DFT results

| formula | system | theory | remark | strain energy relative to the stress-free cell [meV per formula unit] | mean in-plane stress (positive if tensile) [GPa] |
|---|---|---|---|---|---|
| rutile TiO2 with 1 Zr for Ti in 8 formula units | (110) film at +2% biaxial strain, space group Cm | DFT-PBEsol | not checked against measurements; for one orientation of the dopants | 28.1 | 6.3 |